DFT results

When WMoSe2Te2 (space group P-6m2, #187) is calculated with rev-vdW-DF2, the mean electron mass is 0.70 m_e. When CdHgZn3S5 (space group R3m, #160) (+0.8% equibiaxial strain in (0001)) is calculated with r2SCAN, the mean electron mass is 0.16 m_e.